Formula & Symmetry & System & Method & Surface energy σ [J/m²] \\
\hline
Li$_2$NiAl(111) surface & F$\bar{4}$3m & spin-unpolarized & r2SCAN meta-GGA & 0.85 \\